We ran r²SCAN+rVV10 on Cl5 Cs2 F1 Re1 (space group I4mm) and found that its maximum spin moment within an atomic sphere is 1.34 Bohr magnetons.
When Cr2Ni9As (space group P-1) is calculated with DFT (r2SCAN), the maximum spin moment within an atomic sphere is 2.58 Bohr magnetons.
We ran r²SCAN+rVV10 on K3 Pa2 Te6 Tl1 (space group C2/m) and found that its maximum spin moment within an atomic sphere is 1.04 Bohr magnetons.
When MnPt6Al5 (space group C2/m) is calculated with DFT (r2SCAN), the maximum spin moment within an atomic sphere is 4.06 Bohr magnetons.
We ran DFT (r2SCAN) on B2 Cr5 Ge1 (space group I4/mcm) and found that its maximum spin moment within an atomic sphere is 1.88 Bohr magnetons and its stabilization energy of the best altermagnetic state over the best competing magnetic state is -74 meV per magnetic atom.
When LiSr2PuO6 (space group P21/c) is calculated with r²SCAN+U, the maximum spin moment within an atomic sphere is 1.23 Bohr magnetons, the splitting between spin-up and spin-down bands averaged over the top 1 eV of filled states is 0.017 eV, the average spin splitting within 1 eV above the conduction band minimum is 0.003 eV and the stabilization energy of the best altermagnetic state over the best competing magnetic state is 0.0 meV per magnetic atom.
When Bi7 C12 La21 Mn8 (space group Fm$\bar{3}$m) is calculated with DFT (r2SCAN), the maximum spin moment within an atomic sphere is 2.56 Bohr magnetons and the stabilization energy of the best altermagnetic state over the best competing magnetic state is -39 meV per magnetic atom.
We ran DFT (r2SCAN) on Gd1 O9 Ta3 (space group P$\bar{1}$) and found that its maximum spin moment within an atomic sphere is 6.87 Bohr magnetons.
When B1 Fe3 Ga1 (space group C2/m) is calculated with DFT (r2SCAN), the maximum spin moment within an atomic sphere is 2.71 Bohr magnetons.
When C2 Mn2 Zr1 (space group P$\bar{3}$m1) is calculated with DFT (r2SCAN), the maximum spin moment within an atomic sphere is 1.83 Bohr magnetons.
When Mn2 Nb1 O7 P1 (space group Cm) is calculated with r²SCAN+U, the maximum spin moment within an atomic sphere is 4.13 Bohr magnetons and the stabilization energy of the best altermagnetic state over the best competing magnetic state is -3.3 meV per magnetic atom.
When Np1 S6 Sn2 Tl3 (space group C2/m) is calculated with r²SCAN+rVV10, the maximum spin moment within an atomic sphere is 2.93 Bohr magnetons.